rhombohedral indium gallium zinc oxide [#160], Ag substitutional on Zn (Ag_Zn), ordered structure, +1 charge state / HSE06 (partly with r2SCAN force constants) + T-matrix (remark: not checked against measurements; the defect's scattering is probably a little low; a charged defect's resonance can depend on the cell's size; the real, disordered material conducts heat much less well) / minimum resonant phonon-scattering frequency, sharp or broad, from the phase shifts δ(ω): 2.0 THz
amorphous ternary oxide containing gallium and zinc in a mole ratio of 1 to 2, Zn atom (neighbours O at 1.97, 2.02 and 2.03 Å; H at 1.62 Å; nearest metal Zn at 2.72 Å; 1.62 Å from the defect) at an O vacancy with one H 2.8 Å away (charge -1; as H on metal; the missing O was bonded to 3 Ga; the metals nearest to the vacant site are Ga at 1.5 Å, Ga at 1.6 Å, Ga at 2.5 Å, Zn at 3.3 Å and Zn at 3.7 Å) / LAK on r2SCAN geometries (remark: such values missed their lab check; a learned potential made the glass; metals trap two of the electrons, and in HSE06 such forms are almost never as stable as charge +1) / ⁶⁷Zn NQCC (C_Q): 29.7 MHz / electric-field-gradient (EFG) asymmetry η: 0.60
Si dangling bond (backed by two O and one Si) with added Br near the interface of SiO2 on Si(001) (model 2), depth in a-SiO2 = 0.9 Å, relative to interface 1 / DFT (r2SCAN) (remark: one site in one model; a nearby site is lower; a lower state of another sort isn't counted; the site was built around H, so may be tight; a lower structure may be missing; its depth differs with its charge; not checked against measurements) / binding energy of Br relative to a free Br atom (positive if bound), charge state 0 before and after binding: 3.75 eV
elementary step H2O* → OH* + H* on Mo(321) precovered with 2.4 cyclopentadienyl groups per nm², surface cell area 1.67 nm² / rev-vdW-DF2 (remark: not checked against measurements; the layer rearranges into a lower form than its reference; the layer has a lower arrangement that the search missed) / reaction energy at infinite separation of the adsorbed species: -1.70 eV
outward oxygen transport at the (10-11)-oriented ruthenium surface, 1.5 O nm⁻², initial state: lowest-energy site 2.15–4.3 Å deep, final state: lowest-energy site ≤ 2.15 Å deep / rev-vdW-DF2 (remark: this method missed its lab check) / overall classical barrier height (ZPE excluded): 1.35 eV / shift in activation energy due to zero-point vibrations: -0.04 eV / preexponential factor A at 300 °C: 9.4e+12 s⁻¹
HZO [#65], Sc substitutional on Zr (Sc_Zr), dopant-favourable growth limit, (Δμ_Sc, Δμ_Zr) = (-8.01, -9.04) eV with respect to the elements / r2SCAN with HSE06 band edges + a polaron self-interaction correction (remark: the host itself is unstable; the chemical potentials are unsure; not checked against measurements) / formation energy in the 0 charge state with the Fermi level at the valence band maximum: 1.67 eV
hydroxylated α-cristobalite SiO2(101) (single silanols, 4.9 OH/nm²), those unreacted O-H bonds that were held in place (2 per cell) around the step Y-O-H* + HfCl4 → Y-O-HfCl3* + HCl (earlier: YCp3 binds at O-H and loses Cp as CpH, then H2O replaces the grafted group's Cp with OH, releasing CpH (twice)), cell area 1.6 nm² / finite-field PBEsol (remark: not checked against measurements; another conformer than in r2SCAN+rVV10; one OH had gained or lost an atom beforehand, which the equation doesn't show; each bond is taken as a local mode) / total IR int. of their str. modes (before step, out-of-plane E-field): 8 km/mol
a-In–Ga–Zn–O with cation ratio In:Ga:Zn = 1:1:2, O atom (bonded to 2 In and 2 Zn; 3.03 Å from the defect) at an O vacancy (charge 0; the missing O was bonded to 2 In and 2 Zn; nearest metals Zn at 1.6 Å, In at 1.9 Å, In at 2.4 Å, Zn at 2.6 Å and Ga at 3.3 Å) / LAK on r2SCAN geometries (remark: such values missed their lab check; a learned potential made the glass) / ¹⁷O NMR quadrupolar coupling parameter C_Q: 2.58 MHz